Computed values

Within r2SCAN+rVV10 shifted to the HSE06 gap, Ag₂F₄MoO₂ (space group C2/m) is found to have a refractive index at 589 nm for light polarized at 38° to a of 1.92, a RI at 589 nm (along b) of 2.07 and a refractive index n for 589 nm light polarised at 49° to the c axis of 2.68.

Within r2SCAN shifted to the HSE06 gap with spin–orbit coupling, FrNaPo (space group P4/nmm) is found to have an index of refraction at 589 nm for light polarized perpendicular to the c-axis of 2.51 and an index of refraction for c-polarized light (589 nm) of 2.55.